Computed values

## amorphous Ta2O5 with 4.7 OH/nm², reaction O-H* + MoO2Cl2 → O-MoO2Cl* + HCl at a full inhibitor layer of acetic acid (bound by AcOH + OH* → C2H3O2* + H2O; 3.9 per nm²), less one molecule per cell,, 10 Pa gas pressure, 1.27 nm² cell
transition-state theory on HSE06-D3(BJ)//r2SCAN+rVV10 results
remark: not checked against measurements; from a constrained structure, not a true saddle; one patch of a glass that a learned potential made; the slab has a lower form; with estimated vibrations
Arrhenius activation energy E_a with the adsorbed state as initial state, T = 400 °C: 1.46 eV
log10 k_fwd (k_fwd in s⁻¹, adsorbed reactant) at 400 °C: 2.3
log10 of the reactive uptake coefficient at 400 °C: -2.3

## single gas-phase pair of neutral Br and Tc atoms, lowest state found, E(AB) − E(A) − E(B)
scalar-relativistic ωB97M-V results
remark: not checked against measurements
pair interaction energy at an interatomic distance of 0.3 Å: 9373.9 eV
pair interaction energy at an interatomic distance of 0.35 Å: 6248.8 eV
pair interaction energy at an interatomic distance of 0.4 Å: 4375.4 eV
pair interaction energy at an interatomic distance of 0.45 Å: 3178.0 eV
pair interaction energy at an interatomic distance of 0.5 Å: 2269.6 eV
pair interaction energy at an interatomic distance of 0.6 Å: 1219.6 eV

## amorphous In-Ga-Zn oxide (In:Ga:Zn = 5:1:6), O atom (bonded to 3 In and 1 Ga; to 2 In and 1 Ga without the defect; 3.46 Å from the defect) at interstitial H (charge +1; as a hydroxyl; nearest metals Zn at 2.5 Å, In at 2.5 Å, Ga at 2.6 Å, Zn at 2.7 Å and Zn at 3.0 Å)
r2SCAN results
remark: not checked against measurements; a learned potential made the glass; includes a lasting rearrangement of the glass; without the cell's charged background, about 0.2 eV higher per unit of positive charge; with the core hole its sign may differ
initial-state O 1s core-level binding energy shift relative to the O average in the defect-free film: 0.18 eV
ΔE_B(O 1s, initial state) with respect to the same site in the defect-free cell: 0.35 eV

## wurtzite-structure GaN containing 4.17 at.% zinc and 4.17 at.% germanium relative to total cations, cell and ions relaxed to zero stress, single Ga44Zn2Ge2N48 SQS cell
r2SCAN+rVV10 results
average QTAIM atomic charge of Ga: 1.67 e
average QTAIM atomic charge of Zn: 1.12 e
average QTAIM atomic charge of Ge: 2.07 e
average QTAIM atomic charge of N: -1.66 e

## SiO2 (amorphous, Si:OH = 6:1, model formula Si36O75H6), one HCl molecule, diffusion bottleneck in a single cell, its center 0.51 Å from the closest atom of the guest-free glass, closest contact d(H–O) = 1.60 Å
r2SCAN on r2SCAN+rVV10 geometries results
remark: not checked against measurements; the glass is a bond-switching model; the top is approximate, as no saddle converged
E_a for permeation (highest transition state on the easiest route through the glass vs. the free gas): 1.00 eV
bottleneck energy of the easiest diffusion path through the glass, relative to the most stable site: 1.19 eV

## cubic IrAl (Pm-3m), iridium-site chlorine
r2SCAN + defect scattering theory results
remark: not checked against measurements; spin-orbit coupling would change it
specific residual resistivity (dilute limit): 60.5 μΩ cm per at.%

## wurtzite-structure AlN containing 4.17 at.% strontium and 4.17 at.% germanium relative to total cations, cell and ions relaxed to zero stress, one Al44Sr2Ge2N48 SQS cell, single ferroelectric domain
r2SCAN+rVV10 results
remark: this method missed its lab check
d33: 5.5 pm/V
d31: -2.2 pm/V
d15: -3.4 pm/V
d33,f (clamped film, along c): 4.16 pm/V

## (2×1)-reconstructed Si(100) carrying one H on every dimer atom, etch step Cl(g) → Cl (on its neighbour Si), with none of the surface's bonds parted (the first reaction of Cl• near the Si-Si back bond of (*Si)2SiCl2; once the site has reacted with 1 HCl), 1.18 nm² supercell
r2SCAN+rVV10 results
remark: a structure isn't fully relaxed; its electronic state is in doubt
equilibrium length of the newly formed Si-Cl bond in the optimized product structure: 2.24 Å